First-principles data

LAK with a full core hole on r2SCAN geometries gives an O atom (neighbours Zn at 1.92 Å (which has 4 O), In at 2.07 Å (5 O), In at 2.20 Å (6 O)) in a-InGaZnO₄ obtained at a quenching rate of 270 K ps⁻¹ (defect-free, quenched sample 1, 1 eV broadening, energy scale calibrated to ZnO's measured peak) (remark: not checked against measurements; a learned potential made the glass) an O K-edge absorption cross section at the 1st of 2 peaks of 1.07 Mb and an O K-edge XAS intensity at the top of peak 2 of 2 (as a cross section) of 0.60 Mb. transition-state theory on optB88-vdW//r2SCAN+rVV10 predicts that the reaction Ru(chd)(CO)3 → Ru(chd)(CO)2* + CO (Ru(chd)(CO)3 = tricarbonyl(1,3-cyclohexadiene)ruthenium) on β-Si₃N₄(0001) surface terminated with 6.0 OH nm⁻² and 6.0 NH nm⁻² (1.50 nm² cell, gas at 10 Pa) (remark: r2SCAN+rVV10 missed its lab check on sticking probabilities; the slab has a lower form) has a common logarithm of the net per-site reaction rate in s⁻¹ at 150 °C, competition from other reactions ignored of -9.8, a common logarithm of the net per-site reaction rate in s⁻¹ at 250 °C, competition from other reactions ignored of -8.1, a common logarithm of the net per-site reaction rate in s⁻¹ at 350 °C, competition from other reactions ignored of -6.9 and a common logarithm of the net per-site reaction rate in s⁻¹ at 450 °C, competition from other reactions ignored of -6.0. LAK on r2SCAN geometries gives crystalline InGaZnO₄ (R3m) containing 7.7×10²⁰ cm⁻³ of substitutional Si on 6.25% of the In positions (crystal with Ga and Zn in separate layers, periodic array of neutral dopants, at the undoped r2SCAN lattice, no spin-orbit coupling) (remark: not checked against measurements) a penetration of the Fermi level into the rigid conduction band of the undoped host filled with as many electrons of 0.971 eV and a density of states at the Fermi energy for a rigid-band model of the pristine host with equal electron density of 1.5e+21 per eV per cm³. r2SCAN with HSE06 band edges gives Ar in an interstitial position in anatase TiO₂ (I4₁/amd, No. 141) (remark: the carriers may be the host's own; a lower state may be missing; the guest may have taken a host atom's site; the host's gap is unsure; the carriers probably lie mostly on the host's atoms) an ε(0/2+) − E_v of 1.95 eV and an E_c − ε(0/2+) of 1.68 eV. r2SCAN gives an In atom (bonded to 5 O; 3.13 Å from the defect) at an O vacancy (charge +2; the missing O was bonded to 1 In, 1 Ga and 2 Zn; nearest metals Zn at 2.6 Å, Zn at 2.9 Å, Ga at 3.1 Å, In at 3.1 Å and In at 3.4 Å) in amorphous multicomponent oxide with In, Ga and Zn cations in a mole ratio of 3:1:2 (remark: such values missed their lab check, which had only other elements; a learned potential made the glass; includes a lasting rearrangement of the glass) a quadrupole coupling constant C_Q of ¹¹⁵In of 348 MHz and an electric field gradient asymmetry parameter of 0.61. HSE06 predicts that N in an interstitial position in α-quartz SiO₂ (P3₂21, No. 154) (net spin 1 μB at charge 0 and 0 μB at charge -1) (remark: such values missed their lab check) has a 0 K emission peak width (FWHM) for capture of a CBM electron by the 0 charge state of 0.56 eV and a 0 K emission peak width (FWHM) for capture of a VBM hole by the -1 charge state of 0.62 eV. PBE0-D3(BJ)/SMD//B3LYP-D4 predicts that the aqueous cleavage of the Si-Si bond of SiH2(OH)-Si(OH)3 (a cluster model of silicon) by F⁻ (3 further explicit waters, etchant at 1 mol/L, associative path) (remark: this method missed its lab check) has an activation free energy at 25 °C (largest rise from the reactants or any earlier minimum) of 79.3 kJ/mol and a log10 of the Eyring rate constant per bond (s⁻¹) at 25 °C and 1 M etchant of -1.1. r2SCAN-D4//ωB97X-D3(BJ) predicts that the gas-phase DEA reaction e⁻ + LaH → La + H⁻ (remark: not checked against measurements; includes a large, rough spin-orbit shift; an atom's spin-orbit lowering may be too small) has a 0 K thermochemical limit for the reaction of 1.95 eV. ωB97M-V/SMD//B3LYP-D4 with no outer waters predicts that the aqueous conversion of [Zr(OH)2(H2O)6]²⁺ (dodecahedral, singlet) to [Zr(OH)2(H2O)5]²⁺ (pentagonal bipyramidal, singlet) (balanced by liquid water) (remark: not checked against measurements) has a ΔG⦵ at 25 °C of -6.2 kJ/mol. transition-state theory on r2SCAN+rVV10 predicts that the reaction RuO4 → RuO3* + O* on clean Ru(0001) (1.01 nm² cell, gas at 10 Pa) (remark: this method missed its lab check on sticking probabilities; a higher saddle may lie on the way; a lower, reacted state exists; other bonds change too; the path was followed in a higher electronic state) has a decadic logarithm of the reverse reaction rate constant, k in s⁻¹, at 250 °C of 8.9 and a lg of the reactive collision probability at the surface at 250 °C of 0.0. RPBE ΔSCF on r2SCAN+rVV10 geometries gives a Co atom (bonded to 7 C, and to 2 Ir of the surface) of intact adsorbed CoCp(CO)2 on bare Ir(111) (coverage 0.98 per nm²) (remark: its lab check passed, but had no case like this; partly dissociated, with a bond stretched by over 18%; its calibration, in a metal, may not carry over; at best metastable, as a reacted form is lower; less sure for a transition metal in a compound) a Co 2p3/2 core-level binding energy relative to E_F (calibrated against one experimental peak) of 778.87 eV. DD-RSH-CAM + a hydrogenic model with r2SCAN's band mass gives Cu in an interstitial position in α-SnO (P4/nmm, No. 129) (remark: an unsure finite-size correction; a lower state may be missing; less sure for a partly filled d or f shell; the host's gap may be too wide; this method missed its lab check) an ε(0/+) − E_v of 0.49 eV and an E_c − ε(0/+) of 0.01 eV. r2SCAN predicts that Ag at the Σ3 (112)[1-10] symmetric tilt grain boundary in fcc Cu (substituting for Cu, 3.19 solute atoms per nm²) has a smallest distance between an silver atom and any copper atom of 2.52 Å, a Q_Bader of solute Ag of -0.09 e and an additional expansion perpendicular to the boundary plane vs. the clean boundary of 0.19 Å. LAK on r2SCAN geometries predicts that an H atom (neighbours In at 1.84 Å (which has 5 O), In at 1.99 Å (4 O); nearest O at 2.50 and 2.59 Å) at interstitial H (charge -1; as H on metal; nearest metals In at 1.8 Å, In at 2.0 Å, In at 2.8 Å, In at 3.2 Å and In at 3.3 Å) in amorphous In₂O₃ (a-In₂O₃) (remark: such values missed their lab check, which had only other elements; a learned potential made the glass; usually not the lowest form at this charge) has a ²H quadrupole coupling C_Q (eQV_zz/h) of 0.046 MHz and an electric field gradient asymmetry parameter of 0.66. HSE06 on r2SCAN geometries predicts that an O atom (bonded to 2 Ga and 1 Zn; 3.26 Å from the defect) at interstitial H (charge +1; as a hydroxyl; nearest metals In at 2.4 Å, Ga at 2.5 Å, Ga at 2.6 Å, Ga at 2.8 Å and Ga at 3.0 Å) in amorphous multicomponent oxide with In, Ga and Zn cations in a mole ratio of 1:4:1 (remark: such values missed their lab check; a learned potential made the glass) has a C_Q (e²qQ/h) of ¹⁷O of 5.67 MHz. rev-vdW-DF2//r2SCAN+rVV10 predicts that the reaction SiH2Cl2(g) → SiHCl2* + H* (dissociative adsorption) at the two atoms of one dimer (bare Ge and bare Ge) on clean Si(001)-2×1 terminated by a monolayer of Ge (2.36 nm² cell) (remark: r2SCAN+rVV10 missed its lab check on barriers) has a surface reaction barrier from the adsorbed reactant, E_act of 0.64 eV, a transition state energy with respect to the isolated reactants of 0.20 eV, a reverse barrier of 1.70 eV and an overall energy barrier (largest rise from any state to a later one) of 0.64 eV. rev-vdW-DF2//r2SCAN+rVV10 predicts that the etch step (*Si)3Si• + COF2(g) → (*Si)3SiF + COF(g) (the dangling bond taking F from COF2) on Si(111) surface with each topmost Si atom bonded to one H atom (1.15 nm² cell) (remark: r2SCAN+rVV10 missed its lab check on barriers; a lower path may exist; semilocal DFT tends to lower or remove radicals' barriers) has an E(TS) − E(adsorbed reactants) of 0.87 eV, a barrier height relative to the separated reactants of 0.68 eV, an E_a,rev (from adsorbed products) of 1.32 eV and an overall E_a (max. rise from any state to a later one, incl. desorption) of 0.87 eV. r2SCAN ΔSCF predicts that an O atom (neighbours Zn at 1.97 Å (which has 4 O), Zn at 2.04 Å (4 O), In at 2.09 Å (5 O), In at 2.18 Å (6 O); 2.69 Å from the defect) at an O vacancy holding one H (charge +1; as H on metal; the missing O was bonded to 2 In and 1 Zn; nearest metals In at 2.0 Å, Zn at 2.1 Å, In at 2.2 Å, In at 3.1 Å and Zn at 3.7 Å) in a-In-Zn-O (cation ratio In:Zn = 1:1) (remark: not checked against measurements; a learned potential made the glass; without the cell's charged background, about 0.2 eV higher per unit of positive charge) has a ΔBE(O 1s) relative to the O mean in the defect-free film of -0.14 eV. HSE06 on r2SCAN geometries predicts that an excess Ru atom in non-crystalline AlN (charge +2, Fermi level at mid-gap, mean over cells' lowest sites) (remark: not checked against measurements; a learned potential made the glass) has a solution energy relative to a free Ru atom of -2.14 eV. CCSD(T)//ωB97X-D3(BJ) gives the gas-phase dissociative electron attachment e⁻ + allyl → CH2CHCH⁻ + H (parent molecule: allyl radical) (remark: not checked against measurements) a 0 K thermochemical limit for the reaction of 3.81 eV. r2SCAN+rVV10//rev-vdW-DF2 predicts that the reaction Ni(iPr-dad)* → Ni* + iPr-dad* on Si-terminated NiSi2(111) (iPr-dad: 1,4-diisopropyl-1,4-diazabutadiene) (remark: the same calculation in rev-vdW-DF2 missed its lab check; the saddle has no imaginary mode on a rigid slab; the barrier may be too low, as DFT didn't follow the whole path) has an E_a from the adsorbed reactant of 0.77 eV. harmonic transition-state theory on RPBE//rev-vdW-DF2 gives *CH₃N → *CH₃ + *N on NbSi₂(101̄2) (Si-terminated) (remark: the surface itself rearranges) a log10 of the forward rate coefficient in s⁻¹ at 200 °C of -5.7, a log10 of the forward rate coefficient in s⁻¹ at 300 °C of -2.3, a log10 of the forward rate coefficient in s⁻¹ at 400 °C of 0.1 and a log10 of the backward rate constant in site⁻¹ s⁻¹ at 300 °C and unit coverages of -5.7. transition-state theory on optB88-vdW//r2SCAN+rVV10 predicts that the reaction RuCp2 → C10H9Ru* + H* (by C-H scission, with further changes of bonds; RuCp2 = bis(cyclopentadienyl)ruthenium) on bare TiSi₂(001) in the C54 phase (1.57 nm² cell, gas at 10 Pa) (remark: r2SCAN+rVV10 missed its lab check on sticking probabilities; a higher saddle may lie on the way; includes a rearrangement of the surface; other bonds change too; the adsorbed molecule has a nearly broken bond; the slab has a lower form) has a common logarithm of the net per-site reaction rate in s⁻¹ at 150 °C, competition from other reactions ignored of 4.2, a common logarithm of the net per-site reaction rate in s⁻¹ at 250 °C, competition from other reactions ignored of 4.2, a common logarithm of the net per-site reaction rate in s⁻¹ at 350 °C, competition from other reactions ignored of 4.1 and a common logarithm of the net per-site reaction rate in s⁻¹ at 450 °C, competition from other reactions ignored of 4.1. r2SCAN+rVV10 gives iPrOH adsorbed on a free monolayer of WSe2 (coverage 0.66 per nm², intact) a net Bader charge of the adsorbate of -0.01 e and a VL shift upon adsorption of -0.02 eV.